TlCaSbBr6 (space group P312, no. 149) was studied in LDA, where its hole effective mass m_h* harmonically averaged over directions equals 1.282 mₑ.